Within r2SCAN, GdLuCu2O2S2 (P4mm) is found to have a mean Bader atomic volume of gadolinium of 14.9 Å3, a mean Bader atomic volume of lutetium of 12.8 Å3, a mean Bader atomic volume of copper of 12.2 Å3, a mean Bader atomic volume of oxygen of 11.8 Å3 and a mean Bader atomic volume of sulfur of 22.1 Å3.

orthorhombic C10H14N4O4S (Fdd2) was studied in r2SCAN+rVV10, where its V/N equals 9.4 Å3/atom.